Computed values

scalar-relativistic Hartree-Fock predicts that a pair of neutral Al and Ti atoms in vacuum (zero of energy at infinitely separated atoms, lowest electronic state obtained) (remark: not checked against measurements) has an interaction energy (0.15 Å apart) of 10040.9 eV, an interaction energy (0.2 Å apart) of 5744.2 eV, an interaction energy (0.25 Å apart) of 3623.0 eV, an interaction energy (0.3 Å apart) of 2477.6 eV, an interaction energy (0.35 Å apart) of 1737.8 eV and an interaction energy (0.4 Å apart) of 1216.1 eV. scalar-relativistic PBE0 gives a pair of neutral F and Cd atoms in vacuum (zero of energy at infinitely separated atoms, lowest electronic state obtained) (remark: not checked against measurements) an interaction energy (0.2 Å apart) of 8068.4 eV, an interaction energy (0.25 Å apart) of 4973.2 eV, an interaction energy (0.3 Å apart) of 3250.0 eV, an interaction energy (0.35 Å apart) of 2243.1 eV, an interaction energy (0.4 Å apart) of 1613.5 eV and an interaction energy (0.45 Å apart) of 1179.2 eV. scalar-relativistic MP2 gives a pair of neutral Be and As atoms in vacuum (zero of energy at infinitely separated atoms, lowest electronic state obtained) (remark: not checked against measurements) an interaction energy (1.4 Å apart) of 5.220 eV, an interaction energy (1.5 Å apart) of 2.729 eV, an interaction energy (1.6 Å apart) of 1.096 eV, an interaction energy (1.8 Å apart) of -0.365 eV and an interaction energy (2 Å apart) of -0.945 eV. scalar-relativistic Hartree-Fock gives a pair of neutral Se and Te atoms in vacuum (zero of energy at infinitely separated atoms, lowest electronic state obtained) (remark: not checked against measurements) an interaction energy (2.2 Å apart) of -0.916 eV. scalar-relativistic CCSD(T) predicts that a pair of neutral Sb and Ba atoms in vacuum (zero of energy at infinitely separated atoms, lowest electronic state obtained) (remark: not checked against measurements) has an interaction energy (1 Å apart) of 331.4 eV, an interaction energy (1.1 Å apart) of 222.1 eV, an interaction energy (1.2 Å apart) of 152.7 eV, an interaction energy (1.3 Å apart) of 107.0 eV, an interaction energy (1.4 Å apart) of 75.69 eV and an interaction energy (1.5 Å apart) of 53.51 eV. scalar-relativistic ωB97M-V predicts that an isolated pair of neutral In and Os atoms (lowest electronic state found, relative to the separate atoms) (remark: not checked against measurements) has an interaction energy (0.4 Å apart) of 8211.0 eV, an interaction energy (0.45 Å apart) of 5683.0 eV, an interaction energy (0.5 Å apart) of 4056.6 eV, an interaction energy (0.6 Å apart) of 2219.1 eV, an interaction energy (0.7 Å apart) of 1271.5 eV and an interaction energy (0.8 Å apart) of 745.3 eV. scalar-relativistic r2SCAN predicts that a pair of neutral He and S atoms in vacuum (zero of energy at infinitely separated atoms, lowest electronic state obtained) (remark: not checked against measurements) has an interaction energy (2 Å apart) of 0.561 eV, an interaction energy (2.2 Å apart) of 0.284 eV, an interaction energy (2.4 Å apart) of 0.140 eV, an interaction energy (2.6 Å apart) of 0.068 eV and an interaction energy (2.8 Å apart) of 0.033 eV. scalar-relativistic LDA gives a pair of neutral Na and Nb atoms in vacuum (zero of energy at infinitely separated atoms, lowest electronic state obtained) (remark: not checked against measurements) an interaction energy (0.2 Å apart) of 8514.0 eV, an interaction energy (0.25 Å apart) of 5285.3 eV, an interaction energy (0.3 Å apart) of 3440.2 eV, an interaction energy (0.35 Å apart) of 2348.2 eV, an interaction energy (0.4 Å apart) of 1673.3 eV and an interaction energy (0.45 Å apart) of 1231.4 eV. scalar-relativistic CCSD(T) gives a pair of neutral Zr and Sn atoms in vacuum (zero of energy at infinitely separated atoms, lowest electronic state obtained) (remark: not checked against measurements; less sure, as one determinant describes the pair poorly) an interaction energy (0.45 Å apart) of 3927.1 eV and an interaction energy (1.8 Å apart) of 9.099 eV. scalar-relativistic CCSD(T) gives a pair of neutral Sr and Lu atoms in vacuum (zero of energy at infinitely separated atoms, lowest electronic state obtained) (remark: not checked against measurements) an interaction energy (0.45 Å apart) of 4422.5 eV, an interaction energy (0.6 Å apart) of 1654.9 eV, an interaction energy (0.7 Å apart) of 930.1 eV, an interaction energy (0.8 Å apart) of 558.7 eV, an interaction energy (0.9 Å apart) of 348.0 eV and an interaction energy (1 Å apart) of 221.7 eV. scalar-relativistic Hartree-Fock predicts that a pair of neutral Cl and Mo atoms in vacuum (zero of energy at infinitely separated atoms, lowest electronic state obtained) (remark: not checked against measurements) has an interaction energy (0.25 Å apart) of 7769.0 eV, an interaction energy (0.3 Å apart) of 5117.6 eV, an interaction energy (0.35 Å apart) of 3573.0 eV, an interaction energy (0.4 Å apart) of 2517.9 eV, an interaction energy (0.45 Å apart) of 1791.8 eV and an interaction energy (0.5 Å apart) of 1313.3 eV. scalar-relativistic ωB97M-V predicts that a pair of neutral Be and V atoms in vacuum (zero of energy at infinitely separated atoms, lowest electronic state obtained) (remark: not checked against measurements) has an interaction energy (0.07 Å apart) of 11607.9 eV, an interaction energy (0.1 Å apart) of 6851.2 eV, an interaction energy (0.125 Å apart) of 4822.2 eV, an interaction energy (0.15 Å apart) of 3569.3 eV, an interaction energy (0.2 Å apart) of 2127.6 eV and an interaction energy (0.25 Å apart) of 1345.6 eV. scalar-relativistic MP2 predicts that an isolated pair of neutral Mg and Fe atoms (lowest electronic state found, relative to the separate atoms) (remark: not checked against measurements) has an interaction energy (0.15 Å apart) of 10629.5 eV, an interaction energy (0.2 Å apart) of 6055.8 eV, an interaction energy (0.25 Å apart) of 3830.1 eV, an interaction energy (0.3 Å apart) of 2584.0 eV, an interaction energy (0.35 Å apart) of 1740.3 eV and an interaction energy (0.4 Å apart) of 1201.4 eV. scalar-relativistic Hartree-Fock gives an isolated pair of neutral Pd and Cs atoms (lowest electronic state found, relative to the separate atoms) (remark: not checked against measurements) an interaction energy (2.4 Å apart) of 0.395 eV. scalar-relativistic MP2 gives a pair of neutral N and Tl atoms in vacuum (zero of energy at infinitely separated atoms, lowest electronic state obtained) (remark: not checked against measurements; lacks spin-orbit coupling, which matters here) an interaction energy (0.8 Å apart) of 172.0 eV, an interaction energy (0.9 Å apart) of 104.8 eV, an interaction energy (1 Å apart) of 64.32 eV, an interaction energy (1.1 Å apart) of 39.19 eV, an interaction energy (1.2 Å apart) of 23.37 eV and an interaction energy (1.3 Å apart) of 13.43 eV. scalar-relativistic ωB97M-V gives a pair of neutral Ne and Pb atoms in vacuum (zero of energy at infinitely separated atoms, lowest electronic state obtained) (remark: not checked against measurements) an interaction energy (0.25 Å apart) of 7897.0 eV, an interaction energy (0.3 Å apart) of 5083.5 eV, an interaction energy (0.35 Å apart) of 3437.9 eV, an interaction energy (0.4 Å apart) of 2416.0 eV, an interaction energy (0.45 Å apart) of 1740.3 eV and an interaction energy (0.5 Å apart) of 1273.9 eV. scalar-relativistic r2SCAN gives a pair of neutral Mn and Cs atoms in vacuum (zero of energy at infinitely separated atoms, lowest electronic state obtained) (remark: not checked against measurements) an interaction energy (0.3 Å apart) of 8506.2 eV, an interaction energy (0.35 Å apart) of 5752.3 eV, an interaction energy (0.4 Å apart) of 4041.1 eV, an interaction energy (0.45 Å apart) of 2899.6 eV, an interaction energy (0.5 Å apart) of 2079.3 eV and an interaction energy (0.6 Å apart) of 1120.7 eV. scalar-relativistic r2SCAN predicts that a pair of neutral Be and Co atoms in vacuum (zero of energy at infinitely separated atoms, lowest electronic state obtained) (remark: not checked against measurements) has an interaction energy (0.1 Å apart) of 7789.8 eV, an interaction energy (0.125 Å apart) of 5447.2 eV, an interaction energy (0.15 Å apart) of 3988.0 eV, an interaction energy (0.2 Å apart) of 2303.3 eV, an interaction energy (0.25 Å apart) of 1416.7 eV and an interaction energy (0.3 Å apart) of 917.7 eV. scalar-relativistic PBE0 predicts that a pair of neutral Br and Tl atoms in vacuum (zero of energy at infinitely separated atoms, lowest electronic state obtained) (remark: not checked against measurements; lacks spin-orbit coupling, which matters here) has an interaction energy (1.1 Å apart) of 155.5 eV, an interaction energy (1.2 Å apart) of 100.4 eV, an interaction energy (1.3 Å apart) of 65.44 eV, an interaction energy (1.4 Å apart) of 42.66 eV, an interaction energy (1.5 Å apart) of 27.47 eV and an interaction energy (1.6 Å apart) of 17.19 eV. scalar-relativistic PBE0 gives a pair of neutral Sc atoms in vacuum (zero of energy at infinitely separated atoms, lowest electronic state obtained) (remark: not checked against measurements) an interaction energy (0.2 Å apart) of 8479.9 eV, an interaction energy (0.25 Å apart) of 5373.5 eV, an interaction energy (0.3 Å apart) of 3530.3 eV, an interaction energy (0.35 Å apart) of 2408.6 eV, an interaction energy (0.4 Å apart) of 1686.6 eV and an interaction energy (0.45 Å apart) of 1216.1 eV. scalar-relativistic ωB97M-V gives a pair of neutral Na and Hg atoms in vacuum (zero of energy at infinitely separated atoms, lowest electronic state obtained) (remark: not checked against measurements) an interaction energy (0.6 Å apart) of 744.6 eV, an interaction energy (0.7 Å apart) of 440.3 eV, an interaction energy (0.8 Å apart) of 273.1 eV, an interaction energy (0.9 Å apart) of 175.4 eV, an interaction energy (1 Å apart) of 114.8 eV and an interaction energy (1.1 Å apart) of 75.84 eV. scalar-relativistic PBE0 gives a pair of neutral W and Bi atoms in vacuum (zero of energy at infinitely separated atoms, lowest electronic state obtained) (remark: not checked against measurements; lacks spin-orbit coupling, which matters here) an interaction energy (2 Å apart) of 2.840 eV, an interaction energy (2.2 Å apart) of -0.762 eV and an interaction energy (2.4 Å apart) of -2.029 eV. scalar-relativistic LDA predicts that an isolated pair of neutral Cs and Os atoms (lowest electronic state found, relative to the separate atoms) (remark: not checked against measurements; lacks spin-orbit coupling, which matters here) has an interaction energy (1.2 Å apart) of 131.6 eV, an interaction energy (1.3 Å apart) of 84.13 eV, an interaction energy (1.4 Å apart) of 53.40 eV, an interaction energy (1.5 Å apart) of 33.58 eV, an interaction energy (1.6 Å apart) of 20.53 eV and an interaction energy (1.8 Å apart) of 6.283 eV. scalar-relativistic r2SCAN gives an isolated pair of neutral Co and Xe atoms (lowest electronic state found, relative to the separate atoms) (remark: not checked against measurements) an interaction energy (0.3 Å apart) of 8951.0 eV, an interaction energy (0.35 Å apart) of 6027.6 eV, an interaction energy (0.4 Å apart) of 4228.1 eV, an interaction energy (0.45 Å apart) of 3019.0 eV, an interaction energy (0.5 Å apart) of 2152.6 eV and an interaction energy (0.6 Å apart) of 1161.4 eV.